DFT results

According to rev-vdW-DF2, Ru(cymene) adsorbed on Ru(10-15) (cymene: p-cymene) has a shortest Ru_ads–Ru_surf distance of 2.49 Å, a shortest adsorbate-to-substrate C–Ru bond distance of 2.16 Å, a max. C-C bond length (adsorbate) of 1.53 Å and a ruthenium–carbon bond length in the adsorbate of 2.12 Å.